Rh2Co5Ni in R3m, (11-20) surface, 6.4 Å film by r2SCAN => electronic density of states near the Fermi level (within about 0.2 eV) 0.920 states/eV per atom, spin polarization near EF -54.80 %, max. atomic spin moment ms 2.154 μ_B
Mo1 Ta1 W2 (110) in #216, 11.2 Å film by HSE06 => electronic density of states near the Fermi level (within about 0.2 eV) 0.493 states/eV per atom
Ni1 Si2 V2 (001) in #12, 15.2 Å film by HSE03 => electronic density of states near the Fermi level (within about 0.2 eV) 0.474 states/eV per atom
Ag2 In4 La1 Pd1 (10-10) in #166, 6.7 Å film by vdW-DF3-opt1 => electronic density of states near the Fermi level (within about 0.2 eV) 0.611 states/eV per atom
Al1 In8 (100) in #139, 10.1 Å film by HSE06 (remark: doubtful) => electronic density of states near the Fermi level (within about 0.2 eV) 0.404 states/eV per atom
Al2 Ni2 Zn1 in #164 by r2SCAN => electronic density of states near the Fermi level (within about 0.2 eV) 0.396 states/eV per atom
Ag1 Mg1 Y2 (110) in #123, 13.0 Å film by r²SCAN+SOC => electronic density of states near the Fermi level (within about 0.2 eV) 1.047 states/eV per atom
La1 Si3 Ta1, slab cut parallel to the (11-20) plane, about 9 Å thick (on the ordered crystal's own axes), with Sn for the outermost Si by HISS => electronic density of states near the Fermi level (within about 0.2 eV) 0.419 states/eV per atom
CoSn4 in Ccce, (010) surface, 5.7 Å film by vdW-DF3-opt1 (remark: doubtful) => electronic density of states near the Fermi level (within about 0.2 eV) 0.635 states/eV per atom
Au2 Mg2 Y1 (100) in #139, 6.1 Å film by r²SCAN+SOC => electronic density of states near the Fermi level (within about 0.2 eV) 0.547 states/eV per atom
Au4 Ba1 La1 (100) in #119, 8.4 Å film by MS1 => electronic density of states near the Fermi level (within about 0.2 eV) 0.507 states/eV per atom
Hf1 Ni1 Sc1, slab cut parallel to the (001) plane, about 8 Å thick (on the ordered crystal's own axes), with Ti for the outermost Sc by PBEsol => electronic density of states near the Fermi level (within about 0.2 eV) 1.211 states/eV per atom, spin polarization near EF 14.97 %, max. atomic spin moment ms 0.555 μ_B
Co1 Ga1 Sc2, slab cut parallel to the (110) plane, about 9 Å thick, with Al for the outermost Ga by HSEsol => electronic density of states near the Fermi level (within about 0.2 eV) 0.539 states/eV per atom
YNi2Ga, (11-20) film, about 12 Å thick (on the ordered crystal's own axes), with Al for the outermost Ga by PBEsol => electronic density of states near the Fermi level (within about 0.2 eV) 0.708 states/eV per atom
Au2 Ga4 Sr3 (110) in #12, 8.3 Å film by PBEsol => electronic density of states near the Fermi level (within about 0.2 eV) 0.668 states/eV per atom
Au1 In2 Pd1 (10-10) in #164, 10.9 Å film by r2SCAN => electronic density of states near the Fermi level (within about 0.2 eV) 0.452 states/eV per atom